First-principles data

Crystal  Space group  System  Functional  Remark  Surface energy [J/m2]
CaNi6Zn6 intermetallic  Immm  (011) slab, nonmagnetic calculation  r2SCAN  -  1.6
Cu19Sn16 intermetallic  P1  (001) slab  r2SCAN  -  0.9
(021)-oriented Cu2CdGeTe3S surface  Cm  -  r2SCAN+rVV10  may be polar  0.5
Tl4PbTe3 (thallium lead telluride)  I4/mcm  (101) slab  r2SCAN  -  0.2
Ca2Au3 intermetallic  Immm  (101) slab  r2SCAN  -  0.8
(110)-oriented ZnGa2GeN4 surface  I-42m  -  r2SCAN  -  2.0
(11-23)-oriented Bi2SbSe surface  R-3m  -  r2SCAN+rVV10  -  0.4
Y2ReAl3 intermetallic  P6_3/mmc  (20-21) slab  r2SCAN+rVV10  -  1.9
Hf3Ge  P42/n  (100) surface  r2SCAN+rVV10  -  2.2
ThAuAl2 intermetallic  Cmcm  (010) slab  r2SCAN  -  1.6
La16OsPd15Sb32  I-42m  (112) surface  r2SCAN+rVV10  -  0.9
(221)-oriented L12 Cu3Ag surface  -  -  r2SCAN  -  1.4